DFT results

* baddeleyite (O2Zr), Si incorporated on the Zr sublattice next to Ti incorporated on the Zr sublattice, charge state 0, C1 symmetry: PBEsol at r²SCAN's lattice (remark: the structure may be metastable in r2SCAN) average Si–O bond length over 3 bonds to the defect Si 1.663 Å
* clean Ru(0001), reaction RuO4 → RuO3* + O* at a full inhibitor layer of benzenethiol (bound by PhSH → C6H5* + S* + ½ H2; 1.9 per nm²), lateral cell area: 1.57 nm²: rev-vdW-DF2//r²SCAN+rVV10 (remark: not checked against measurements; other bonds change too) ΔE_rxn (separated reactants → adsorbed products) -4.16 eV
* tetragonal WSi2(112) slab with Si termination and a CHC adsorbate layer, simulation cell of 1.24 nm² in the surface plane: rev-vdW-DF2 (remark: not checked against measurements; the surface itself rearranges) mean formation energy per adsorbate at 0.8 per nm², against CH4(g) and H2(g) 2.38 eV, mean formation energy per adsorbate at 1.6 per nm², against CH4(g) and H2(g) 2.43 eV, mean formation energy per adsorbate at 4.8 per nm², against CH4(g) and H2(g) 2.92 eV, mean formation energy per adsorbate at 6.4 per nm², against CH4(g) and H2(g) 2.97 eV, mean formation energy per adsorbate at 8.0 per nm², against CH4(g) and H2(g) 3.11 eV, mean formation energy per adsorbate at 8.8 per nm², against CH4(g) and H2(g) 3.21 eV
* InGaZnO4 in P2/m, Li on Zn's site next to W on In's site, with its cations ordered, in its lowest form at each charge: HSE06 hybrid DFT (remark: the supercell may bias an open shell's anisotropy; not checked against measurements) minimum principal component of the elastic dipole tensor for q = 0 (positive = expansive) -7.0 eV, intermediate eigenvalue of the elastic dipole tensor in charge state 0 (positive for lattice expansion) -5.1 eV, maximum eigenvalue of the elastic dipole tensor Pij for q = 0 (positive = expansive) -4.1 eV
* AlMo3 in Pm-3n, Cl bound to the Al vacancy, Cl coordination: 11 Mo, incl. E_f(V_Al) vs. elemental Al, Cl source: Cl2 gas: PBEsol on rescaled r²SCAN geometries (remark: not checked against measurements) solution energy without ZPE correction 4.13 eV, solution energy E_sol with r²SCAN ZPE 4.14 eV
* an isolated pair of neutral He and Cr atoms, lowest electronic state found, head-on collision, by centre-of-mass energy: scalar-relativistic LDA (remark: not checked against measurements) r_min at 1 eV 1.558 Å, r_min at 3 eV 1.304 Å, r_min at 10 eV 1.031 Å, r_min at 30 eV 0.794 Å, r_min at 100 eV 0.540 Å, r_min at 300 eV 0.3654 Å
* AlN(10-10), with one NH2 on each top Al and one H on each top N, after adsorbing 6.5 HCl per nm², removal of one surface atom as AlCl3(g), lateral cell area of 0.93 nm²: rev-vdW-DF2//r²SCAN+rVV10 (remark: not checked against measurements; an upper bound) removal energy at the easiest site found, with any ligands taken from the surface 5.79 eV
* silicon (100) surface, 2×1 dimer reconstruction, with one hydrogen atom on each dimer atom, reaction Ru(cymene)(chd) → Ru(cymene)* + chd (Ru(cymene)(chd) = (1,3-cyclohexadiene)(p-cymene)ruthenium), lateral cell area: 1.18 nm²: r²SCAN+rVV10 (remark: this method missed its lab check on barriers; a lower path may exist; crowded by its periodic images) ΔE‡ (from the adsorbed state) 1.46 eV, transition-state energy relative to the separated reactants 0.72 eV
* O2 on CH2CHCH2-precovered Rh(111) (3.0 CH2CHCH2/nm²), simulation cell of 1.01 nm² in the surface plane: rev-vdW-DF2 net charge of the adsorbed species by Bader analysis -0.85 e, ΔWF on adsorption 0.27 eV, highest unscaled harmonic adsorbate frequency ω_max 620 cm-1
* freestanding (111)-oriented Hf0.5Zr0.5O2 thin film 8 cation layers thick, cut from the ferroelectric orthorhombic Pca2_1 phase, polar axis c, Hf and Zr in alternate planes, in-plane lattice relaxed, with areas as cut, bare: one-shot HSE06 on r²SCAN+rVV10 orbitals and geometries (remark: not checked against measurements; includes the effect of the field from its faces' net charge) surface excess energy per unit area relative to the parent crystal, averaged over both sides 1.355 J m-2, E_rel (reference: bulk monoclinic P21/c) 306.0 meV per cation
* α-cristobalite SiO2(101) with 4.9 F per nm², ligand transfer F* + HCl → Cl* + HF, which hands Cl to a top Si atom (originally bonded to 3 O and 1 F), 1.63 nm² cell: transition-state theory on r²SCAN+rVV10 (remark: this method missed its lab check on barriers) log10 of the rate per empty site in s⁻¹ for gas-phase reactant at 1 Torr crossing the barrier at 150 °C -15.8, log10 of the rate per empty site in s⁻¹ for gas-phase reactant at 1 Torr crossing the barrier at 250 °C -12.3, log10 of the rate per empty site in s⁻¹ for gas-phase reactant at 1 Torr crossing the barrier at 350 °C -9.9, log10(k/s⁻¹) from the adsorbed state at 150 °C -9.5, log10(k/s⁻¹) from the adsorbed state at 250 °C -5.6, log10(k/s⁻¹) from the adsorbed state at 350 °C -3.0
* gas-phase reaction BMeCl2 → BMeCl + Cl: CCSD(T)//PBE0-D3(BJ) (remark: not checked against measurements) ΔH_diss(298 K) of the bond 501.8 kJ mol⁻¹
* isolated Be⁰–Kr⁰ atom pair, lowest-lying state found, measured from the free-atom dissociation limit: scalar-relativistic Hartree-Fock (remark: not checked against measurements) interatomic potential at 1.4 Å 9.945 eV, interatomic potential at 1.5 Å 7.169 eV, interatomic potential at 1.6 Å 5.317 eV, interatomic potential at 1.8 Å 3.212 eV, interatomic potential at 2 Å 2.151 eV, interatomic potential at 2.2 Å 1.511 eV
* GaAs:Cd (F-43m, N_Cd = 6.9×10²⁰ cm⁻³, 3.12% of Ga sites), periodically repeated neutral dopants, lattice constants fixed at the undoped r2SCAN values, no SOC: r2SCAN meta-GGA (remark: the same calculation in HSE06 missed its lab check) theoretical energy gap change of the dopant-free host with an equal number of holes in a homogeneous neutralizing background 0.006 eV, shift of the absorption edge to higher energy in the dopant-free host with the same number of holes in jellium 0.422 eV, optical effective mass of the undoped host with the same number of holes in a jellium background 0.411 m0, unscreened plasmon energy of the undoped host at matched hole density in a homogeneous neutralizing background 1.52 eV
* reaction As(NCO)3⁺(g) → As(NCO)2(g) + NCO⁺(g): ωB97M-V//ωB97X-D3(BJ) (remark: not checked against measurements) fragmentation energy at 0 K 4.97 eV
* unsaturated Si bond with three Si back-bonds near the SiO2/Si0.75Ge0.25(001) interface, Si0.75Ge0.25 being strained to Si, 0.8 Å into the Si0.75Ge0.25 from interface 2, total charge 0, reaction: Si-H + HF → Si-F + H2: HSE06 hybrid DFT (remark: one path at one site in one model; not checked against measurements) initial state (IS) energy with the noninteracting neutral passivated defect and HF gas molecule as the reference 0.15 eV, saddle-point energy measured from the neutral passivated site and a gas-phase HF molecule at infinite separation 1.66 eV, energy of the final state with respect to the neutral passivated site alone and a free HF molecule -0.12 eV, ΔE of reaction, isolated reactants to isolated products -0.72 eV
* bare Au(111), reaction SiMe3(NMe2) → SiMe3* + NMe2* (dissociative adsorption), 1.16 nm² cell: RPBE//r²SCAN+rVV10 (remark: not checked against measurements; a structure isn't fully relaxed) reaction energy relative to the separated reactants 2.29 eV
* wurtzite ZnO with 8.33% Na and 8.33% Al on the cation sublattice, fully relaxed, single Zn40Na4Al4O48 SQS: HSE06 hybrid DFT (remark: not checked against measurements) kt2 (electromechanical coupling) 7.6 %
* H loss from CH3CH* to give CH2CH* and H* on the N-terminated (10-11) facet of epsilon-TaN: optB88-vdW//rev-vdW-DF2 (remark: the same calculation in rev-vdW-DF2 missed its lab check; the barrier may be too low, as DFT didn't follow the whole path) activation energy from the adsorbed reactant 0.56 eV
* zinc blende Ge0.5Si0.5 in F-43m, Ni incorporated on the Si sublattice, ordered cell, neutral defect: r²SCAN + T-matrix and Boltzmann transport (remark: this method missed its lab check; rough, as its electronic state depends on the k-points; the real, disordered material conducts heat much less well) defect concentration for a 10% reduction in lattice thermal conductivity at room temperature 4.1e+17 per cm³, defect concentration for a 50% reduction in lattice thermal conductivity at room temperature 1e+19 per cm³
* [GeCl2(OH)3]⁻ in aqueous solution, trigonal-bipyramidal coordination, total spin 0: ωB97M-V/SMD//B3LYP-D4 with no outer waters HOMO level -10.202 eV, energy of the lowest unoccupied molecular orbital (which may be diffuse) 0.520 eV, solvation free energy (continuum model) -221.3 kJ mol⁻¹, dipole moment μ about the centre of mass 2.37 D
* the reaction CH3C(C)CH3* + O* → CH3C(C)CH2* + OH* on Mo(110): RPBE//rev-vdW-DF2 activation energy relative to the separately adsorbed reactants 1.27 eV
* bare W(110), HfCl4 adsorbed on a full inhibitor layer of dichlorodimethylsilane (bound by SiMe2Cl2 → SiC2H6* + 2 Cl*; 2.0 per nm²), less one molecule per cell,, 1.48 nm² cell, gas at 10 Pa: transition-state theory on optB88-vdW//r²SCAN+rVV10 (remark: not checked against measurements; the inhibitors move aside, over an unknown barrier; with estimated vibrations) lg θeq for molecular adsorption at 250 °C, with no reactions considered 0.0
* Ru2Si in Pnma: LAK (remark: not checked against measurements) a-axis ρ₀λ figure of merit in the constant-mean-free-path approximation 16.4 ×10⁻¹⁶ Ω m², resistivity–mean free path product for transport along b, constant-λ approximation 9.01 ×10⁻¹⁶ Ω m², ρ₀λ product along c (constant mean free path approximation) 14.4 ×10⁻¹⁶ Ω m², direction-averaged ρ₀λ product (constant mean free path approximation) 12.4 ×10⁻¹⁶ Ω m²